amorphous Ga-Zn mixed oxide with a molar Ga-to-Zn ratio of 1:2, O atom (neighbours Ga at 1.84 Å (which has 4 O), Zn at 1.87 Å (4 O), Zn at 1.99 Å (4 O); 2.63 Å from the defect) at an O vacancy (charge +2; the missing O was bonded to 1 Ga and 2 Zn; nearest metals Zn at 2.1 Å, Ga at 2.5 Å, Zn at 2.5 Å, Ga at 2.6 Å and Ga at 3.7 Å), smeared by 1 eV, energy axis anchored to the peak position measured for ZnO; r2SCAN with half a core hole (remark: not checked against measurements; a learned potential made the glass); cross section at the 1st of 3 maxima in the O K-edge NEXAFS spectrum 1.12 Mb; O K-edge absorption cross section at the 2nd of 3 peaks 0.56 Mb; peak absorption cross section σ$_{peak}$ at the oxygen K edge (3rd peak out of 3) 0.49 Mb
baddeleyite (ZrO$_2$), Ca–Ta complex (CaZr–TaZr), charge -1, atom: Ca with 7 O at 2.22 to 2.40 Å, part of the defect; r2SCAN ΔSCF (remark: such values missed their lab check, which had only other elements); Ca 2p core-level shift with respect to Ca_Zr in the -2 charge state 0.27 eV; Ca 2p initial-state CLS vs. Ca_Zr (q = -2) 0.26 eV; core-hole screening contribution to the Ca 2p binding-energy shift with respect to substitutional Ca_Zr with charge -2 0.01 eV